- Ca₄As₂O(001) (I4/mmm) covered by NbGa₃(101) (I4/mmm): r2SCAN+rVV10 (remark: this method failed a lab check: work of separation) interface separation energy 1.33 J/m^2
- Fm-3m NbN(100) on P21 HfZrO4(001) [ferroelectric hafnia (100)]: r2SCAN+rVV10 (remark: this method failed a lab check: work of separation) interface separation energy 2.25 J/m^2
- silver(100) (Fm3̄m)/barium germanate (001) (P2₁2₁2₁): r2SCAN+rVV10 with HSE06 band edges (remark: this method failed a lab check: a barrier's change between two metals on one substrate) n-type Schottky barrier height 1.57 eV, p-type Schottky barrier height 3.94 eV
- hafnium oxide (001) (tetragonal zirconia structure)/titanium aluminide (101) interface: r2SCAN+rVV10 with HSE06 band edges n-type Schottky barrier height 1.22 eV
- iron platinum (001) (P4/mmm) covered by zirconium silicon sulfide (001) (P4/nmm), coincidence cell 2: r2SCAN+rVV10 interface separation energy 2.10 J/m^2, shortest nearest-neighbour distance across the interface 2.25 Å, Φ(ZrSiS) − Φ(FePt) 0.262 eV
- TiRu(110) (Pm3̄m) covered by YAg(110) (Pm3̄m): r2SCAN+rVV10 interface separation energy 3.26 J/m^2, shortest nearest-neighbour distance across the interface 2.84 Å, Φ(YAg) − Φ(TiRu) -1.16 eV
- MgAs₄(100) (P4₁2₁2) covered by magnesium selenide (100) (Fm3̄m), coincidence cell 2: r2SCAN+rVV10 with HSE06 band edges VBO (MgSe relative to MgAs₄) -0.338 eV, CBO (MgSe relative to MgAs₄) 0.796 eV
- P4/mbm Nb3Si2(100) on Fm-3m TiN(100): r2SCAN+rVV10 interface separation energy 2.57 J/m^2, shortest nearest-neighbour distance across the interface 2.09 Å, Φ(Nb₃Si₂) − Φ(TiN) 0.570 eV
- Ag(111) on CaF2(111) (fluorite structure): r2SCAN+rVV10 (remark: this method failed a lab check: a work of adhesion's change between two substrates) work of interfacial separation per unit area 0.400 J/m^2, adhesion energy W_ad (capped at twice the metal's surface energy) 0.402 J/m^2, contact angle 132 deg
- magnesium oxide (100) (Fm3̄m) covered by potassium aurate (011) (Pmmm), coincidence cell 2: r2SCAN+rVV10 interface separation energy 0.725 J/m^2, shortest nearest-neighbour distance across the interface 2.14 Å, dipole potential step across the interface -0.395 eV
- P21/m ZrSe3(001) on R-3c Ba3W2O9(11-23): r2SCAN+rVV10 with HSE06 band edges VBO (ZrSe₃ relative to Ba₃W₂O₉) 1.58 eV, CBO (ZrSe₃ relative to Ba₃W₂O₉) -2.40 eV
- zirconia/Ir₃W interface: r²SCAN (remark: a learned potential made the glass; this method failed a lab check: effective work function on HfO₂) effective work function of the metal on the dielectric 4.62 eV
- barium tungstate (001) (I4₁/a) covered by Sr₃P₄(110) (Fdd2): r2SCAN+rVV10 with HSE06 band edges VBO (Sr₃P₄ relative to BaWO₄) 4.38 eV, CBO (Sr₃P₄ relative to BaWO₄) -0.340 eV
- silica(101) (P4₁2₁2) covered by iron diphosphide (010) (Pnnm): r2SCAN+rVV10 with HSE06 band edges VBO (FeP₂ relative to SiO₂) 3.75 eV, CBO (FeP₂ relative to SiO₂) -2.20 eV
- hafnium(101̄1) (P6₃/mmc) covered by divanadium carbide (110) (Pbcn): r2SCAN+rVV10 interface separation energy 4.44 J/m^2, shortest nearest-neighbour distance across the interface 2.24 Å, Φ(V₂C) − Φ(Hf) -0.694 eV
- silver sulfate (001) (Fddd) covered by aluminum tetraoxycarbide (110) (Cmc2₁): r2SCAN+rVV10 with HSE06 band edges VBO (Al₄CO₄ relative to Ag₂SO₄) -0.125 eV, CBO (Al₄CO₄ relative to Ag₂SO₄) 1.92 eV